DFT results

L12 Pt3Fe (Pm-3m), scandium at the iron position (ScFe), site fraction 1/8 / r2SCAN (remark: not the ground state) / lattice constant a: 3.902 Å / mean distance from the doped site to its 12 nearest neighbours: 2.796 Å / change in volume per atom: 0.915 %
YRuP (P-62m), neutral H interstitial, 27-atom cell / PBEsol / density of states within about 0.4 eV of the Fermi level: 0.353 states/eV per atom